DFT results

DFT (LDA) gives orthorhombic Sc2Se2Te in Immm an enthalpy of formation of -1.6 eV/atom.